Computed values

formula; system; theory; remark; mean change on doping in the bond vectors of cation layer 1, counted from the surface, mean of both faces [Å]; mean change on doping in the bond vectors of cation layer 2, counted from the surface, mean of both faces [Å]; mean change on doping in the bond vectors of cation layer 3, counted from the surface, mean of both faces [Å]
Pca2_1 ZrO2 (010) slab in vacuum (6 cation layers); polar axis c, 2×1 cell, bare, doped with 1 La for Zr and 1 interstitial H per 54 Å² cell, dopants in the middle layers; r²SCAN+rVV10; "not checked against measurements; the doped film is only metastable"; 0.12; 0.21; 0.21